Computed values

[HSE06] Rb5GeP3 (Pnma): theoretical direct gap Eg^dir = 1.64 eV, theoretical band gap including spin-orbit coupling = 1.46 eV
[r²SCAN+rVV10] C6H7ClINO4 (P-1): hole effective mass mh* at 19° from the b* axis = 2.7 m₀, hole effective mass at 19 degrees from the crystallographic a direction = 6.5 m₀
[r²SCAN+U+rVV10] V2OF7 (Cm): average electron effective mass = 10.00 m₀
[r2SCAN] Sr2CaSiO (P4/mmm): optical reflectivity R at 450 nm = 36 %, optical reflectivity R at 550 nm = 35 %, optical reflectivity R at 633 nm = 34 %, optical reflectivity R at 650 nm = 34 %
[r²SCAN+U] Bi2NiTiO6 (P21/c): Ni spin moment magnitude (with SOC) = 1.70 Bohr magnetons
[r2SCAN] Yb2Mn12P7 (P-6): average Bader volume of Yb = 14.4 Å3, average Bader volume of Mn = 11.5 Å3, average Bader volume of P = 18.6 Å3
[r2SCAN] CaScAuZn (P4mm): ΔHf = -0.58 eV atom⁻¹
[r2SCAN] BaSrTi2N4 (P4mm): K/μ = 2.26, longitudinal sound velocity vL = 6.06 km/s, transverse acoustic velocity = 3.20 km/s, average sound velocity = 3.58 km/s, TD = 429 K, minimum lattice thermal conductivity κ_min = 1.1 W m⁻¹ K⁻¹
[r2SCAN] Sr2PdZn3 (Pmm2): 4d orbital population per Pd atom (occupied states) = 9.7, DOS-weighted average of E − EF over occupied Pd 4d states = -2.91 eV, 3d orbital population per Zn atom (occupied states) = 10, DOS-weighted average of E − EF over occupied Zn 3d states = -7.45 eV
[r2SCAN] PdIn6Ge2 (P-62m): mean Bader charge on palladium atoms = -0.89 e, mean Bader charge on indium atoms = 0.35 e, mean Bader charge on germanium atoms = -0.60 e
[r2SCAN] Nd(IO3)3 (neodymium(III) iodate) (P2_1/c): mean Bader charge on neodymium atoms = 2.35 e, mean Bader charge on iodine atoms = 2.72 e, mean Bader charge on oxygen atoms = -1.17 e
[r²SCAN+rVV10] CaLaSeS (R3m): magnitude of the La quadrupole coupling constant = 9.38 MHz, highest-frequency La NQR line = 2.01 MHz, electric field gradient (EFG) Vzz at selenium nuclei = 1.13 ×10²¹ V/m², asymmetry parameter η of the Se EFG tensor = 0.00, electric field gradient (EFG) Vzz at sulfur nuclei = -0.34 ×10²¹ V/m², asymmetry parameter η of the S EFG tensor = 0.00
[r2SCAN] FeIrAl2 (Fm-3m): largest local spin moment inside an integration sphere = 1.21 Bohr magnetons
[r2SCAN] Fe2CoRh8 (C2/m): (ρλ)_max (worst transport axis) = 18.5 ×10⁻¹⁶ Ω m²
[r2SCAN] Sc4NiPd2Zn (R-3m): modulus of elasticity in shear = 33.1 GPa, Young's modulus = 90.3 GPa, Poisson's ratio = 0.36, calculated density = 6.13 g/cm³, bulk modulus under hydrostatic loading = 109 GPa, Ranganathan–Ostoja-Starzewski anisotropy index = 0.31
[r2SCAN] Pr3NbO7 (Cmcm): mean Bader charge on praseodymium atoms = 2.23 e, mean Bader charge on niobium atoms = 2.87 e, mean Bader charge on oxygen atoms = -1.36 e